DFT results

compound, case, method, remark, "log10 γ (reaction probability per gas-phase collision with the surface, no blocking by the layer, 300 °C)"
BH3* → BH2* + H* on Mo(110) precovered with 2.9 (CH3)3CN/nm², surface cell area 1.75 nm², harmonic transition-state theory on RPBE//rev-vdW-DF2, "the barrier may be too high, as the path starts above the reactants' lowest state; any barrier to entering the layer is left out", 0.0
the reaction (CH3)2NNH2* → N(CH3)2* + NH2* on Ru(0001) precovered with 1.9 (EtCp) per nm², 1.59 nm² cell, harmonic transition-state theory on rev-vdW-DF2, "this method missed its lab check on clean surfaces' barriers; any barrier to entering the layer is left out; may be too fast, as any rise to the separated fragments isn't counted", 0.0